Computed values

PET-OMAD-S (machine-learned potential) run on wurtzite ZnTe (P63mc), started as wurtzite finished: energy relative to the P63mc (form 1) structure = 2.17 meV/atom